Calculated properties

We ran r2SCAN meta-GGA on ScY₃ (space group P6₃/mmc) and found that its field gradient Vzz (Y) is -0.77 ×10²¹ V/m², its field gradient's asymmetry (Y) is 0.80, its field gradient Vzz (Sc) is 0.07 ×10²¹ V/m², its field gradient's asymmetry (Sc) is 0.00, its quadrupole coupling size (Sc) is 0.373 MHz and its highest NQR line (Sc) is 0.080 MHz. When GaCuLaSrO₅ (space group Cc) is calculated with r2SCAN+U, the energy above hull is 3 meV/atom and the density is 5.95 g/cm³. We ran r2SCAN meta-GGA on Zr3PdPt2In2Ga (space group Amm2) and found that its quadrupole coupling size (In) is 90.2 MHz, its highest NQR line (In) is 13.7 MHz, its field gradient Vzz (Ga) is 1.70 ×10²¹ V/m², its field gradient's asymmetry (Ga) is 0.45, its quadrupole coupling size (Ga) is 7.04 MHz and its highest NQR line (Ga) is 3.63 MHz. When Mn(H2PO4)2·2H2O (space group P21/c) is calculated with r2SCAN+U+rVV10, the mean spins with what they induce (Mn) is 5 μB.